| compound | symmetry | functional | result |
|---|---|---|---|
| nickel platinum germanide Ni3PtGe2 | P4mm | r²SCAN | first-neighbor distance r(Ni–Ge) 2.33 angstrom; first-neighbor distance r(Pt–Ge) 2.39 angstrom |
| CaNiPaS4 | P21/m | r²SCAN | partial DOS of Ca 3d states at EF per eV and Ca atom 0.017; partial DOS of Ni 3d states at EF per eV and Ni atom 0.48; partial DOS of Pa 6d states at EF per eV and Pa atom 0.050; partial DOS of Pa 5f states at EF per eV and Pa atom 0.48; partial DOS of S 3p states at EF per eV and S atom 0.12 |